Computed values

Within r²SCAN, monoclinic InCd₂CuS₄ (Cm) is found to have a calculated VBM–CBM gap of 0.23 eV.